| Compound | System | Method | Remark | Isotropic HFCC of ²⁹Si [MHz] | b(²⁹Si) (A∥ = a + 2b) [MHz] |
|---|---|---|---|---|---|
| 4H-silicon carbide | C-on-Si antisite paired with vanadium replacing Si, 4H polytype, charge -1, spin 1, on the quasi-cubic site of Si and the quasi-cubic site of Si, about C1 symmetry, nucleus: Si with 4 C at 1.85 to 1.91 Å, 3.06 Å from the atom with the most spin | PBEsol on HSE06 geometries | the isotropic part lacks core polarization | -25.1 | -0.63 |
| Si (silicon) | Pt–S complex (Pt_Si–S_Si), charge 0, spin 1, about C3v symmetry, nucleus: Si with 4 Si at 2.35 to 2.36 Å, 5.81 Å from the atom with the most spin, mean of 3 alike | DD-PBE0 on HSE06 geometries | the ground state is unsure; sensitive to the k-mesh; the isotropic part lacks core polarization | -7.59 | -0.48 |